DFT results

an O vacancy near the interface of amorphous Al2O3 on monolayer WSe2 (2.1 Å into the amorphous Al2O3 from interface 1, at a site bonded to 3 Al) was studied in TASK (remark: one site in one model; one charge is only metastable; not converged with the cell's size; a lower structure may be missing; the same calculation in HSE06 missed its lab check), where its trap energy above the valence band of 1L WSe$_{2}$, +2/+1 transition equals 2.00 eV and its trap energy above the valence band of 1L WSe$_{2}$, +2/0 transition equals 1.53 eV.